Computed values

| Formula | Symmetry | Case | Method | Electron affinity (EA) [eV] |
|---|---|---|---|---|
| K$_{4}$BeP$_{2}$(11$\bar{2}$0) surface | #166 | 8.3-Å-thick slab | HSE06 | 2.19 |
| Ca$_{2}$Cu$_{2}$PAs(11$\bar{2}$0) surface | #187 | 6.1-Å-thick slab | N12-SX | 3.16 |